DFT results

- Ba₂KP₂Rb [P4̄m2, #115], periodic 1/1 multilayer: RPA@r2SCAN E_f -0.80 eV atom⁻¹
- AlAuS₂ [P3m1, #156]: hybrid DFT (HSE06) (remark: doubtful) electron effective mass 0.19 mₑ
- GeMg₂SnSr [I4mm, #107], periodic 1/1 multilayer: PET-OMat-S (machine-learned potential) G_VRH 21.99 GPa, Hill-averaged Young's modulus 55.78 GPa, frequency of the highest optical mode at Γ in the computed cell 242.8 cm-1, Poisson's ratio (Voigt–Reuss–Hill average) 0.269, aggregate compressional wave velocity VP 4.094 km s⁻¹, aggregate shear-wave velocity VS 2.303 km s⁻¹
- Sc2Cu4Al3Ga3 [P6/mmm], 2 + 2 superlattice: DFT (r2SCAN) E_f -0.35 eV atom⁻¹
- Al₄CdMgY₆ [P4/mmm, #123], periodic 1/1 multilayer: HISS density of states N(E) averaged over approximately EF ± 0.4 eV 0.394 states/eV per atom
- Cu₄LaMg₂Sm [P3̄m1, #164], periodic 2/2 multilayer: HISS magnetic moment 0.80 μB per atom
- C₂GaGeMn₂Zr₂ [P3m1, #156], periodic 2/2 multilayer: DFT (PBEsol) magnetic moment 0.30 μB per atom
- Sc4Co3Ga [P4/mmm]: SOGGA11 cell volume per atom 17.2 Å³ per atom
- Co₂Pt₂SnU [P4̄m2, #115], periodic 2/2 multilayer: DFT-LDA (remark: doubtful) density of states N(E) averaged over approximately EF ± 0.4 eV 1.524 states/eV per atom, maximum spin magnetic moment on a single atom 1.135 Bohr magnetons
- inverse Heusler CoFe₂Ge: DFT (PBEsol) cell volume per atom 11.2 Å³ per atom
- Co2Ni2In2BiSb [Pm], 1 + 1 superlattice: DFT (r2SCAN) E_f 0.06 eV atom⁻¹
- AsMoP [Pmc2₁, #26], periodic 1/1 multilayer: PET-OMAD-S (machine-learned potential) E_f -0.42 eV atom⁻¹